Simulation summary

According to ωB97M-V/SMD//B3LYP-D4 with no outer waters and a literature proton hydration energy, the aqueous half-reaction [VO(OH)(H2O)4]⁺ + e⁻ ⇌ [V(OH)3(H2O)3] (remark: this method missed its lab check; the method's mean absolute error on like measurements is 0.49 V) has a standard reduction potential vs SHE of 0.22 V.
According to PBE0-D3(BJ)/SMD//B3LYP-D4 with no outer waters and a literature proton hydration energy, the aqueous half-reaction [MoO3Cl]⁻ + H2O + e⁻ ⇌ [MoO2Cl(OH)2]²⁻ (remark: the same calculation in ωB97M-V/SMD missed its lab check; the method's mean absolute error on like measurements is 0.38 V) has a standard reduction potential vs SHE of -1.05 V.
According to PBE0-D3(BJ)/SMD//B3LYP-D4 with 12 explicit outer waters, the aqueous half-reaction [Co(OH)3(H2O)3] + H⁺ + e⁻ ⇌ [Co(OH)2(H2O)4] (remark: the method's mean absolute error on like measurements is 0.19 V) has a standard reduction potential vs SHE of 1.71 V.
At the ωB97M-V/SMD//B3LYP-D4 with 12 explicit outer waters level, the aqueous half-reaction [MoO(OH)3(H2O)] + H2O + H⁺ + e⁻ ⇌ [Mo(OH)4(H2O)2] (remark: the method's mean absolute error on like measurements is 0.19 V) shows a standard reduction potential vs SHE of -0.16 V.
According to ωB97M-V/SMD//B3LYP-D4 with 12 explicit outer waters, the aqueous half-reaction [MoOF3(OH)2]²⁻ + H⁺ + e⁻ ⇌ [MoF3(OH)3]²⁻ (remark: the method's mean absolute error on like measurements is 0.19 V; a species may have a lower form) has a standard reduction potential vs SHE of -0.16 V.
According to PBE0-D3(BJ)/SMD//B3LYP-D4 with no outer waters and a literature proton hydration energy, the aqueous half-reaction [Cu(SO3)(H2O)3] + e⁻ ⇌ [Cu(SO3)(H2O)]⁻ + 2 H2O (ligand, in any protonation state: sulfite) (remark: the same calculation in ωB97M-V/SMD missed its lab check; the method's mean absolute error on like measurements is 0.38 V) has a standard reduction potential vs SHE of 0.24 V.
According to LC-ωPBE-D3(BJ)/SMD//B3LYP-D4 with no outer waters, the aqueous half-reaction [Ir(OH)4(H2O)2] + H⁺ + e⁻ ⇌ [Ir(OH)3(H2O)3] (remark: the same calculation in ωB97M-V/SMD missed its lab check; the method's mean absolute error on like measurements is 0.44 V) has a standard reduction potential vs SHE of 0.63 V.
At the r2SCAN-D4/SMD//B3LYP-D4 with no outer waters level, the aqueous half-reaction [VO2Cl(H2O)3] + H⁺ + e⁻ ⇌ [VOCl(OH)(H2O)2] + H2O (remark: the same calculation in ωB97M-V/SMD missed its lab check; the method's mean absolute error on like measurements is 0.26 V) shows a standard reduction potential vs SHE of 0.50 V.